Calculated properties

compound & symmetry & case & functional & remark & result \\
\hline
diamond-cubic germanium & No. 227 & S–O defect pair (S_Ge–O_i), in its lowest form at each charge & r2SCAN & - & lowest eigenvalue of the elastic dipole tensor in charge state +1, with the Fermi level at the VBM (positive for lattice expansion) 1.9 eV; P_2 (principal elastic dipole components ordered P_1 ≤ P_2 ≤ P_3, positive = expansive), q = +1, E_F = E_VBM 7.5 eV; largest principal value of the elastic dipole tensor in charge state +1 with the Fermi level at the VBM (positive for lattice expansion) 15.7 eV \\
monoclinic hafnia & No. 14 & Lu–Ti defect pair (Lu_Hf–Ti_Hf), in its lowest form at each charge & DD-r2SCAN & the supercell may bias an open shell's anisotropy; not checked against measurements & lowest eigenvalue of the elastic dipole tensor in charge state 0 (positive for lattice expansion) -4.7 eV; second-largest principal component of the elastic dipole tensor for charge state 0 (positive if the defect expands the lattice) -1.0 eV; largest eigenvalue of the defect force-dipole tensor at charge 0 (positive when the defect expands the lattice) 5.3 eV \\
wurtzite aluminum nitride & No. 186 & Hf–Si defect pair (Hf_Al–Si_Al), in its lowest form at each charge & DD-r2SCAN & not checked against measurements & lowest eigenvalue of the elastic dipole tensor in charge state -1, with the Fermi level at the VBM (positive for lattice expansion) 8.2 eV; P_2 (principal elastic dipole components ordered P_1 ≤ P_2 ≤ P_3, positive = expansive), q = -1, E_F = E_VBM 19.6 eV; largest principal value of the elastic dipole tensor in charge state -1 with the Fermi level at the VBM (positive for lattice expansion) 23.6 eV \\